Calculated properties

vdW-DF-cx gives Ni3AuIn8 [Pm-3m] a volume of 20.5 Å³ per atom. LDA gives K2AuSb [Cmcm] an elastic Debye temperature of 144.6 K. PBEsol gives YRhTe [F-43m] (-2.4% biaxial strain in the (111) plane, other dimensions held) a calculated smallest direct gap of 0.610 eV. r2SCAN predicts that Cu5AuAs2 [I4/mmm] has a mean electron effective mass of 0.32 electron masses. r2SCAN gives InGaB2N4 [I-42m] (-1.6% uniaxial strain along [001]) an energy relative to the unstrained cell of 2.659 meV/atom and a uniaxial stress, positive in tension of -5.508 GPa. PBEsol predicts that Hg2Al [P63mc] has a density of states within about 0.2 eV of the Fermi level of 0.363 states/eV per atom. AM05 gives MnNi5 [Cmmm] (remark: doubtful: it includes the strain energy of another functional's geometry) a formation energy of -0.04 eV per atom. r²SCAN+rVV10 gives Ga4NP2Sb [P3m1] (uniaxial [1-100] strain of -2%) a density of states within about 0.2 eV of the Fermi level of 0.105 states/eV per atom. MS1 predicts that CsPbInCl6 [P312] (uniaxial [11-20] strain of -2.4%) has a volume of 37.9 Å³ per atom. HSE06 gives SnCdSe2 [P63mc] (lattice fixed to that of SnZnSe2) a calculated band gap of 0.72 eV. N12-SX predicts that Cs4AuCl3 [Pm-3m] has a volume of 45.0 Å³ per atom. rVV10 gives AlSnTe3 [P-31m] (under biaxial strain of +1% in the (0001) plane) a volume of 33.7 Å³ per atom. HSE06 predicts that Cu2YGaS4 [I-4] has a formation energy of -1.04 eV per atom. SCAN predicts that IrGa2 [Fm-3m] has a density of states within about 0.2 eV of the Fermi level of 0.395 states/eV per atom and a mean Fermi velocity of 9.274 10⁵ m/s. PET-OMAD-S (machine-learned potential) predicts that K2MgCdAs2 [P-4m2] has an elastic constant C44 of 13.66 GPa, a Poisson's ratio (Hill average) of 0.234, a longitudinal speed of sound in a polycrystal of 3.680 km/s, a transverse speed of sound in a polycrystal of 2.170 km/s and an elastic Debye temperature of 240.3 K. SOGGA gives CuCdAlS3 [Cm] a mean electron effective mass of 0.16 electron masses.